r²SCAN+rVV10 run on surface product of WCl5 + N-H* → N-WCl4* + HCl on a-Si3N4 with 4.3 NH2 and 4.3 NH sites per square nanometer, reaction WCl4* + H2 → WHCl3* + HCl, 1.16 nm² cell (remark: one patch of a glass that a learned potential made; the slab has a lower form) finished: Bader charge on the reacting N atom in the transition state = -2.02 e, Bader charge on the reacting W atom in the transition state = 2.20 e, Bader charge on the reacting Cl atom in the transition state = -0.64 e